First-principles data

At the r2SCAN level, an Ir₃Ta gate electrode on amorphous SiO₂ (remark: a learned potential made the glass) shows an EWF of 4.74 eV, a work function of the metal surface exposed by separating the interface of 4.73 eV and an ideal work of separation with unrelaxed surfaces of 1.24 J/m2.

According to r2SCAN+rVV10, Fm-3m Pt(100) on Fm-3m HfB12(100), fit 3 has a work per unit area to separate the interface into two free surfaces of 4.77 J/m2, a minimum distance across the interface d_min of 2.07 Å and a work function difference (Pt minus HfB₁₂) of 1.77 eV.